- Sc3AlN4 (Pmmm), +1.5% biaxial strain in the (100) plane: DFT (PBEsol) (remark: doubtful: two programs disagree under PBEsol) min. optical phonon freq. at Γ (imag. as negative) -73.22 1/cm